Calculated properties

Task: estimate the r2SCAN+rVV10//rev-vdW-DF2 result for CN(ads) → C(ads) + N(ads) on CoAl(110) with Al/Co termination (remark: not checked against measurements; the slab's lower magnetic state isn't used).
Answer: reaction energy (each species adsorbed separately) 0.00 eV

Task: estimate the RPBE//rev-vdW-DF2 result for the reaction Sc(cyclo[CCHCHCHCH])(Cp)* → Sc(Cp)* + cyclo[CCHCHCHCH]* on Al/Sc-terminated Al3Sc(111) (remark: this method puts whole depositions too far uphill).
Answer: reaction energy (each species adsorbed separately) 0.36 eV